Simulation summary

* Ba3Pr4P5 (P-3m1): r2SCAN+rVV10 energy of formation -1.4 eV per atom
* Sc4TiTaMo4C10 (R3m): DFT-r2SCAN energy of formation -0.6 eV per atom
* Ruddlesden–Popper O<sub>7</sub>Sn<sub>2</sub>Sr<sub>3</sub> (Cmc2<sub>1</sub>, No. 36): DFT-r2SCAN energy of formation -2.6 eV per atom
* AgCoNiO<sub>4</sub> (P2/m, No. 10): DFT-r2SCAN energy of formation -1.0 eV per atom
* Cu<sub>6</sub>In<sub>3</sub>Lu<sub>2</sub>O<sub>12</sub>Sc (P-31m, No. 162): r2SCANh energy of formation -2.0 eV per atom
* GdNO<sub>6</sub>W<sub>2</sub> (Pa-3, No. 205): DFT-r2SCAN energy of formation -2.4 eV per atom
* AlAs<sub>2</sub>In (R3m, No. 160): r2SCAN+rVV10 energy of formation -0.5 eV per atom
* CaLiO<sub>6</sub>TaTi (P-1, No. 2): DFT-r2SCAN energy of formation -3.2 eV per atom
* AgGaGe<sub>2</sub>P<sub>4</sub> (I-42m, No. 121): DFT-r2SCAN energy of formation -0.1 eV per atom
* 1T-NbSe<sub>2</sub>: r2SCAN+rVV10 energy of formation -1.0 eV per atom
* Ba<sub>2</sub>HgO<sub>6</sub>Ta (Fm-3m, No. 225): r2SCAN+rVV10 energy of formation -2.5 eV per atom
* Li<sub>2</sub>S<sub>3</sub>Si (Cmc2<sub>1</sub>, No. 36): r2SCAN+rVV10 energy of formation -1.2 eV per atom
* MoN<sub>8</sub>Ti<sub>7</sub> (R3m, No. 160), nonmagnetic calculation: DFT-r2SCAN energy of formation -1.7 eV per atom
* BiCa<sub>4</sub>LaO<sub>12</sub>Ta<sub>2</sub> (P2<sub>1</sub>, No. 4): DFT-r2SCAN energy of formation -3.1 eV per atom
* La<sub>5</sub>OSn<sub>3</sub> (P6<sub>3</sub>/mcm, No. 193): r2SCAN+rVV10 energy of formation -1.4 eV per atom
* GeSe<sub>3</sub>Zn (C222, No. 21): r2SCAN+rVV10 energy of formation -0.5 eV per atom